Calculated properties

NiZrF6 [R-3]; r²SCAN; density 3.84 g/cm³; energy above competing phases 21 meV/atom; cohesive energy 5.31 eV/atom
CeRhPt [Imma]; r²SCAN; density 12.96 g/cm³; energy above competing phases -14 meV/atom; cohesive energy 5.99 eV/atom; states at Fermi level 1.33 per eV per atom
Zr2Nb3Si4 [P21/c]; r²SCAN; density 6.34 g/cm³; energy above competing phases -87 meV/atom; cohesive energy 6.41 eV/atom; states at Fermi level 0.32 per eV per atom
SrCaBr4 [P2/m]; optB86b-vdW; density 3.61 g/cm³; energy above competing phases 35 meV/atom